{"compound": "(Li, Cd)-codoped CuI (10^15.1 and 10^15 cm⁻³, respectively) grown at 100 °C and an anion share of 0.85", "method": "HSE (33% exact exchange) defect energies with mass action", "log10 of the holes per cm³": 20.09, "log10 of the solubility per cm³": 19.69, "supersaturation [eV]": -0.0653}